compound & case & theory & remark & result \\
\hline
gaseous (bis(trimethylsilyl)amido)diethylindium (InEt2(hmds)) & C atom (bonded to 3 H and Si; C-Si 1.88 Å; one of 4 alike), isolated gas-phase molecule & r2SCAN on r2SCAN+rVV10 geometries & - & Bader atomic charge q(C) in the electronic ground state -0.66 e; Bader charge of C with the core hole (hole charge included) -1.36 e \\
In-Ga-Zn oxide (amorphous, 4:2:3 metal atomic ratio) & In atom (bonded to 6 O; 3.63 Å from the defect) at interstitial H (charge -1; as H on metal; nearest metals Ga at 1.8 Å, In at 1.8 Å, Zn at 2.5 Å, In at 2.8 Å and Ga at 2.8 Å) & DFT (r2SCAN) & not checked against measurements; a learned potential made the glass; usually not the lowest form at this charge; without the cell's charged background, about 0.2 eV higher per unit of positive charge; with the core hole its sign may differ & initial-state indium 1s core-electron binding energy minus its mean value in the film without defects -0.57 eV; In 1s binding energy shift without final-state effects, relative to the same atom in the absence of the defect -0.23 eV \\
monoclinic HfO₂ & C_O center, lowest formation energy configuration for each q & DFT (r2SCAN) & its two charges lie on unlike sites or axes; not checked against measurements & (1+/2-) level relative to the valence band maximum 2.19 eV; pressure coefficient of the energy separation from the VBM up to the (+1/-2) level 15 meV/GPa; pressure coefficient of the energy separation from the (+1/-2) level up to the CBM -10 meV/GPa \\
In-Ga-Zn oxide (amorphous, 4:1:1 metal atomic ratio) & O atom (bonded to 3 In and 1 Ga; 2.86 Å from the defect) at an O vacancy holding one H (charge -1; as H on metal; the missing O was bonded to 3 In and 1 Ga; nearest metals In at 1.6 Å, In at 1.7 Å, In at 2.5 Å, In at 3.3 Å and In at 3.4 Å) & HSE06 on r2SCAN geometries & such values missed their lab check; a learned potential made the glass; it may ionize in a larger cell; metals trap two of the electrons, and in HSE06 such forms are almost never as stable as charge +1 & ¹⁷O quadrupolar coupling constant C_Q 2.49 MHz \\
an isolated pair of neutral Li and O atoms & lowest electronic state found, relative to the separate atoms & scalar-relativistic ωB97M-V & not checked against measurements & two-body interaction energy at 1.2 Å separation -1.324 eV; two-body interaction energy at 1.3 Å separation -2.476 eV \\
low-density amorphous InGaZnO₄ (4.75 g/cm³) & Zn atom (bonded to 4 O at 1.84 to 2.08 Å), defect-free quenched configuration #1 & DFT (r2SCAN) & such values missed their lab check; a learned potential made the glass & C_Q(⁶⁷Zn) 29.3 MHz; quadrupolar asymmetry parameter ηQ 0.66 \\
surface reaction Ta(NH₃)F₃(ads) → Ta(NH₂)(HF)F₂(ads) on N-terminated ε-TaN(101̄1) & - & RPBE//rev-vdW-DF2 & the saddle has no imaginary mode on a rigid slab; a lower path, on which other bonds change too, may exist & forward barrier Ea,fwd, referenced to the adsorbed reactant 2.01 eV \\
amorphous Si2N2O with 1.7 NH2, 3.4 OH and 3.4 NH per nm² & reaction N-H* + HfCl4 → N-HfCl3* + HCl, 1.18 nm² cell, gas at 10 Pa & transition-state theory on r2SCAN+rVV10 & this method missed its lab check on sticking probabilities; a lower path may exist; includes a surface proton's move; its edge-sharing tetrahedra may be unusually reactive; one patch of a glass that a learned potential made; the slab has a lower form; with estimated vibrations & log10 of the attempt frequency for reaction from the adsorbed state in s⁻¹ at 250 °C 12.5; log10 of the rate constant from the adsorbed state in s⁻¹ at 250 °C -2.6 \\
perovskite SrTiO3 & (111) film at +3% biaxial strain, space group Cc, pseudocubic axes a ≤ b ≤ c & DFT-PBEsol & not checked against measurements; the cell is polar, so this may be a frozen ferroelectric's response; omits the quantum motion that keeps real SrTiO3 non-polar & ionic polarisation (point-charge model, formal valences) 28.2 μC/cm² \\
the reaction Rh(cyclo[CH2CH2CHCHCH2CHCHCH])(Cp)* → Rh(Cp)* + cyclo[CH2CH2CHCHCH2CHCHCH]* on Rh(111) & - & harmonic transition-state theory on RPBE//rev-vdW-DF2 & close to its periodic image, so may depend on the cell's size; DFT didn't follow the whole path; the saddle is mainly another motion than the bond's breaking & log10 kb (s⁻¹ per site, unit coverages) at 300 °C -5.5 \\
SiH2I2 adsorbed on Si-terminated IrSi(011) (axes b < a < c) & - & r2SCAN+rVV10//rev-vdW-DF2 & the same calculation in rev-vdW-DF2 missed its lab check; some starts fell apart, so it may be short-lived & adsorption energy (negative values indicate binding) -0.85 eV; formation energy taking HI(g), SiH₄(g) and H₂(g) as reference states -2.25 eV \\
SO2 adsorbed on TiN(111), with a full layer of NH in the places of the next N & coverage 1.08 per nm², intact & r2SCAN+rVV10 & not checked against measurements; an idealized termination & E_ads (negative for stable adsorption) -0.76 eV \\